Crystal & Symmetry & Case & Functional & Direction-averaged surface stress (tensile positive) [N/m] \\
\hline
YTa$_6$C$_3$S$_6$ & C2/m, #12 & (001) slab, outermost layer half a plane of Y, subsurface 3 S & r2SCAN & 0.6 \\
MnFeAl$_2$ & Pmmm, #47 & (001) slab, outermost layer half a plane of Mn, subsurface Al & r2SCAN & 1.9 \\
Y$_2$GaTe & Cmcm, #63 & (010) slab, outermost layer Te, subsurface Y & r2SCAN+rVV10 & 1.5 \\
rock-salt LaS & - & (111) slab, outermost layer half a plane of La, subsurface S & r2SCAN+rVV10 & 0.3 \\
karelianite (V$_2$O$_3$) & - & (10-11) slab, outermost layer O, subsurface V, O and V & r2SCAN & -0.9 \\
Ta$_4$NiP & P4/mcc, #124 & (001) slab, outermost layer half a plane of NiP, subsurface 4 Ta & r2SCAN & 2.5 \\
Ni & - & (110) slab, outermost layer Ni, subsurface Ni & r2SCAN & 1.7 \\
Sc$_6$Bi$_5$Te & C2/m, #12 & (131) slab, outermost layer Sc$_6$Bi$_5$Te, subsurface Sc$_6$Bi$_5$Te & r2SCAN+rVV10 & 1.5 \\
ScPtIn & P-62m, #189 & (10-10) slab, outermost layer half a plane of ScPtIn, subsurface In & r2SCAN & 0.8 \\
CuAuAl$_4$ & P4/mmm, #123 & (100) slab, outermost layer half a plane of CuAl$_2$, subsurface AuAl$_2$ & r2SCAN & 0.4 \\
Ge$_2$SbS$_3$ & P2$_1$/m, #11 & (10-1) slab, outermost layer S, subsurface 2 S & r2SCAN+rVV10 & 0.2 \\
Ba$_2$ZnAs$_2$ & Ibam, #72 & (110) slab, outermost layer Ba, subsurface As & r2SCAN+rVV10 & 0.2 \\
BiAlS3 & P21/c & (10-2) surface, ending in S over Bi & r2SCAN+rVV10 & 0.3 \\
Sc$_2$C & P-3m1, #164 & (01-13) slab, outermost layer Sc, subsurface C & r2SCAN & 0.9 \\
TaRuPd$_2$ & P4/mmm, #123 & (100) slab, outermost layer half a plane of RuPd, subsurface TaPd & r2SCAN & 2.2 \\
Cu$_3$PSe$_2$S$_2$ & Pmn2$_1$, #31 & (010) slab, outermost layer Cu$_2$S$_2$, subsurface CuPSe & r2SCAN & -0.1 \\